Computed values

compound & symmetry & method & result & observed \\
\hline
KRuAs (potassium ruthenium arsenide) & P4/nmm, No. 129 & rev-vdW-DF2 & density 5.19 g/cm³; states at Fermi level 0.251 per eV per atom & - \\
beta-tungsten monoboride & - & r²SCAN & density 15.62 g/cm³; energy above competing phases 15 meV/atom; cohesive energy 7.44 eV/atom; states at Fermi level 0.38 per eV per atom & density 15.73 g/cm³ (orthorhombic high-temperature form); WB (tetragonal, I41/amd): cohesive energy 7.73 eV per atom (atomization energy from thermochemical data at 298 K) \\